Calculated properties

compound	space group	functional	result
Tl3Cu2SnBr9	P-3m1, No. 164	r2SCAN+rVV10	average Bader volume per Tl atom 32.5 Å^3; average Bader volume per Cu atom 11.8 Å^3; average Bader volume per Sn atom 16.8 Å^3; average Bader volume per Br atom 32.0 Å^3
V2CS	R-3m, No. 166	DFT (r2SCAN)	average Bader volume per V atom 8.5 Å^3; average Bader volume per C atom 11.2 Å^3; average Bader volume per S atom 17.9 Å^3